Computed values

Be2 Mg1 Te5 Zn2 in C2, no. 5; r²SCAN+rVV10; mass per unit volume 5.06 g cm⁻³; decomposition energy ΔE_d (compound minus competing phases) 24 meV atom⁻¹; cohesion energy 3.13 eV per atom
Bi1 Cs3 S4 in Pnma, no. 62; r²SCAN+rVV10; mass per unit volume 4.17 g cm⁻³; decomposition energy ΔE_d (compound minus competing phases) 80 meV atom⁻¹; cohesion energy 3.13 eV per atom
Hf1 N4 Rb1 Re1 in R3̄m, no. 166; r²SCAN+rVV10; mass per unit volume 5.80 g cm⁻³; cohesion energy 5.73 eV per atom
Cu2 In2 Li2 Na1 S10 Tl3 in C2, no. 5; r2SCAN meta-GGA; mass per unit volume 4.71 g cm⁻³; decomposition energy ΔE_d (compound minus competing phases) 29 meV atom⁻¹
Bi4 Ni1 Pd6 Te4 in P3m1, no. 156; r2SCAN meta-GGA; mass per unit volume 10.03 g cm⁻³; decomposition energy ΔE_d (compound minus competing phases) 41 meV atom⁻¹; cohesion energy 3.45 eV per atom; DOS at the Fermi level 0.55 per eV per atom
Ce7Y2Pt2Pa2O24 in Cm; r2SCAN meta-GGA; mass per unit volume 8.13 g cm⁻³; decomposition energy ΔE_d (compound minus competing phases) 25 meV atom⁻¹; cohesion energy 6.91 eV per atom
Ge3 Y1 in Cmcm, no. 63; DFT-LDA; mass per unit volume 6.54 g cm⁻³; decomposition energy ΔE_d (compound minus competing phases) -2 meV atom⁻¹; DOS at the Fermi level 0.30 per eV per atom
Cd1 Fe15 Ge7 O32 Ti1 in Cm, no. 8; r²SCAN+U; mass per unit volume 5.47 g cm⁻³; decomposition energy ΔE_d (compound minus competing phases) 25 meV atom⁻¹
In4 K1 Ni3 in R3̄m, no. 166; r²SCAN+rVV10; mass per unit volume 6.62 g cm⁻³; decomposition energy ΔE_d (compound minus competing phases) 10 meV atom⁻¹; cohesion energy 3.49 eV per atom; DOS at the Fermi level 0.62 per eV per atom
ordered CdTe₀.₅S₀.₅ in P4̄m2, no. 115; r²SCAN+rVV10; mass per unit volume 5.40 g cm⁻³; decomposition energy ΔE_d (compound minus competing phases) 39 meV atom⁻¹; cohesion energy 2.67 eV per atom
Bi₂SiO₅ (bismuth metasilicate) in Cmc2₁, no. 36; r²SCAN+rVV10; mass per unit volume 7.97 g cm⁻³; decomposition energy ΔE_d (compound minus competing phases) 2 meV atom⁻¹; cohesion energy 5.07 eV per atom
Ac1 La1 N2 in Cm, no. 8, spin-restricted; r²SCAN+rVV10; mass per unit volume 8.24 g cm⁻³; cohesion energy 5.88 eV per atom
Co5Ni3Pt7 in I4mm; r2SCAN meta-GGA; mass per unit volume 15.54 g cm⁻³; decomposition energy ΔE_d (compound minus competing phases) 17 meV atom⁻¹; cohesion energy 5.28 eV per atom; DOS at the Fermi level 0.89 per eV per atom
C6 In4 Ti9 in P3̄m1, no. 164; r2SCAN meta-GGA; mass per unit volume 6.02 g cm⁻³; decomposition energy ΔE_d (compound minus competing phases) 9 meV atom⁻¹; cohesion energy 5.96 eV per atom; DOS at the Fermi level 0.32 per eV per atom
ScMgGeAs in Cmcm; r2SCAN meta-GGA; mass per unit volume 4.32 g cm⁻³; cohesion energy 3.86 eV per atom; DOS at the Fermi level 0.285 per eV per atom
Fe1 Ga1 Ir1 Ti1 in F4̄3m, no. 216; r²SCAN+rVV10; mass per unit volume 11.54 g cm⁻³; decomposition energy ΔE_d (compound minus competing phases) 35 meV atom⁻¹; cohesion energy 5.73 eV per atom
Sc3Hf2Ni2Cu3Sn5 in C2; r2SCAN meta-GGA; mass per unit volume 7.98 g cm⁻³; cohesion energy 4.75 eV per atom
Ir2 Mo6 N3 Os7 in P6̄2m, no. 189; r2SCAN meta-GGA; mass per unit volume 16.64 g cm⁻³; decomposition energy ΔE_d (compound minus competing phases) 49 meV atom⁻¹; cohesion energy 6.87 eV per atom; DOS at the Fermi level 0.53 per eV per atom
B3 Ba4 Li1 N6 in Im3̄m, no. 229; r²SCAN+rVV10; mass per unit volume 4.67 g cm⁻³; decomposition energy ΔE_d (compound minus competing phases) 18 meV atom⁻¹; cohesion energy 5.38 eV per atom; vs experiment: density 4.564 g/cm³ (cubic, X-ray density)
Au1 Ca2 Cu6 O24 Pt7 in P1̄, no. 2; r²SCAN+U; mass per unit volume 9.43 g cm⁻³; decomposition energy ΔE_d (compound minus competing phases) 60 meV atom⁻¹
Bi1 Cu3 Te4 in P4̄3m, no. 215; r2SCAN meta-GGA; mass per unit volume 6.59 g cm⁻³; decomposition energy ΔE_d (compound minus competing phases) 59 meV atom⁻¹; cohesion energy 2.97 eV per atom; DOS at the Fermi level 0.52 per eV per atom
RbLaZn2Sb2O in P4/nmm; r²SCAN+rVV10; mass per unit volume 5.96 g cm⁻³; decomposition energy ΔE_d (compound minus competing phases) 55 meV atom⁻¹; cohesion energy 3.69 eV per atom; DOS at the Fermi level 0.06 per eV per atom
Ta6Co16Si7 in Fm-3m; r2SCAN meta-GGA; mass per unit volume 10.74 g cm⁻³; decomposition energy ΔE_d (compound minus competing phases) -30 meV atom⁻¹; cohesion energy 5.86 eV per atom; DOS at the Fermi level 0.70 per eV per atom
C15 Hf16 in R3̄m, no. 166; r2SCAN meta-GGA; mass per unit volume 12.60 g cm⁻³; decomposition energy ΔE_d (compound minus competing phases) 4 meV atom⁻¹; cohesion energy 8.03 eV per atom; DOS at the Fermi level 0.16 per eV per atom